{"compound": "La4PtAu3Ge8", "space_group": "Cm", "method": "r²SCAN", "volumetric mass density [g/cm³]": 9.106, "average nearest-neighbour interatomic distance [Å]": 2.677, "length of lattice vector a [Å]": 8.953, "b [Å]": 8.922, "length of lattice vector c [Å]": 9.067, "conventional-cell β [°]": 104.5}
{"compound": "AsP₅Te₆", "space_group": "#8", "method": "r2SCAN+D3(BJ)", "volumetric mass density [g/cm³]": 5.665, "average nearest-neighbour interatomic distance [Å]": 2.643, "mean interatomic distance between arsenic and its 3 nearest neighbouring atoms [Å]": 2.518, "mean interatomic distance between phosphorus and its 3 nearest neighbouring atoms [Å]": 2.674}
{"compound": "ordered Sn₀.₅Si₀.₃₇₅Ge₀.₁₂₅", "space_group": "#156", "method": "r²SCAN", "volumetric mass density [g/cm³]": 4.773, "average nearest-neighbour interatomic distance [Å]": 2.492, "length of lattice vector a [Å]": 4.265, "length of lattice vector c [Å]": 13.95, "mean interatomic distance between germanium and its 4 nearest neighbouring atoms [Å]": 2.570, "mean interatomic distance between silicon and its 4 nearest neighbouring atoms [Å]": 2.548}
{"compound": "ordered Ag₆Si₀.₅Ge₀.₅SO₈", "space_group": "#119", "method": "r²SCAN", "volumetric mass density [g/cm³]": 6.483, "average nearest-neighbour interatomic distance [Å]": 1.844, "length of lattice vector a [Å]": 6.953, "length of lattice vector c [Å]": 18.18, "mean interatomic distance between silicon and its 4 nearest neighbouring atoms [Å]": 1.645, "mean interatomic distance between germanium and its 4 nearest neighbouring atoms [Å]": 1.767}
{"compound": "ordered Cu₂ZnAl₀.₅Ga₁.₅", "space_group": "#25", "method": "r²SCAN", "volumetric mass density [g/cm³]": 7.151, "average nearest-neighbour interatomic distance [Å]": 2.473, "mean interatomic distance between aluminum and its 10 nearest neighbouring atoms [Å]": 2.700, "mean interatomic distance between gallium and its 10 nearest neighbouring atoms [Å]": 2.675}
{"compound": "Y₆AsS₅", "space_group": "#12", "method": "r²SCAN", "volumetric mass density [g/cm³]": 4.901, "average nearest-neighbour interatomic distance [Å]": 2.780, "length of lattice vector a [Å]": 6.838, "b [Å]": 11.82, "length of lattice vector c [Å]": 6.832, "conventional-cell β [°]": 109.4}
{"compound": "Pt4Se5STe2", "space_group": "P1", "method": "r2SCAN+D3(BJ)", "volumetric mass density [g/cm³]": 9.412, "average nearest-neighbour interatomic distance [Å]": 2.510, "length of lattice vector a [Å]": 6.416, "b [Å]": 6.432, "length of lattice vector c [Å]": 7.573, "mean interatomic distance between selenium and its 3 nearest neighbouring atoms [Å]": 2.536}
{"compound": "Pb₃GeSe₄", "space_group": "#6", "method": "rVV10", "volumetric mass density [g/cm³]": 6.796, "average nearest-neighbour interatomic distance [Å]": 2.761, "length of lattice vector a [Å]": 7.207, "b [Å]": 4.147, "length of lattice vector c [Å]": 8.599, "conventional-cell β [°]": 106.2}
{"compound": "Na₁₀LiCuAs₄", "space_group": "#10", "method": "GGA-PBEsol", "volumetric mass density [g/cm³]": 2.720, "average nearest-neighbour interatomic distance [Å]": 2.763, "length of lattice vector a [Å]": 8.703, "b [Å]": 5.023, "length of lattice vector c [Å]": 8.882, "conventional-cell β [°]": 109.3}
{"compound": "vanadium monoboride (VB)", "space_group": "#11", "method": "r²SCAN", "volumetric mass density [g/cm³]": 5.703, "average nearest-neighbour interatomic distance [Å]": 2.007, "mean interatomic distance between vanadium and its 7 nearest neighbouring atoms [Å]": 2.251, "experimental value": "VB (Cmcm): density = 5.62 g/cm³ (X-ray density)"}
{"compound": "SrGe₂IBr₅", "space_group": "#8", "method": "r2SCAN+rVV10", "volumetric mass density [g/cm³]": 4.231, "average nearest-neighbour interatomic distance [Å]": 2.846, "length of lattice vector a [Å]": 17.49, "b [Å]": 4.226, "length of lattice vector c [Å]": 8.159, "conventional-cell β [°]": 98.79}
{"compound": "ordered V₂Se₀.₇₅S₀.₂₅", "space_group": "#107", "method": "r2SCAN+D3(BJ)", "volumetric mass density [g/cm³]": 6.169, "average nearest-neighbour interatomic distance [Å]": 2.484, "length of lattice vector a [Å]": 4.398, "length of lattice vector c [Å]": 18.83, "mean interatomic distance between selenium and its 5 nearest neighbouring atoms [Å]": 2.527, "mean interatomic distance between sulfur and its 5 nearest neighbouring atoms [Å]": 2.390}
{"compound": "Be₃HgS₄", "space_group": "#215", "method": "HSE", "volumetric mass density [g/cm³]": 4.372, "average nearest-neighbour interatomic distance [Å]": 2.194, "length of lattice vector a [Å]": 5.132, "mean interatomic distance between sulfur and its 4 nearest neighbouring atoms [Å]": 2.230}
{"compound": "CrCuMn₂O₄F₄", "space_group": "#71", "method": "r2SCAN+rVV10", "volumetric mass density [g/cm³]": 4.796, "average nearest-neighbour interatomic distance [Å]": 1.900, "length of lattice vector a [Å]": 5.985, "b [Å]": 6.074, "length of lattice vector c [Å]": 6.961, "mean interatomic distance between copper and its 4 nearest neighbouring atoms [Å]": 1.927}
{"compound": "ordered BaMg₀.₂₅Zn₀.₇₅Ge", "space_group": "#44", "method": "r²SCAN", "volumetric mass density [g/cm³]": 5.150, "average nearest-neighbour interatomic distance [Å]": 2.888, "length of lattice vector a [Å]": 4.498, "b [Å]": 19.46, "length of lattice vector c [Å]": 7.812, "mean interatomic distance between zinc and its 3 nearest neighbouring atoms [Å]": 2.586}
{"compound": "SrGa2O4", "space_group": "Fd-3m", "method": "HSE", "volumetric mass density [g/cm³]": 5.518, "average nearest-neighbour interatomic distance [Å]": 2.074, "length of lattice vector a [Å]": 8.882, "mean interatomic distance between gallium and its 6 nearest neighbouring atoms [Å]": 2.043}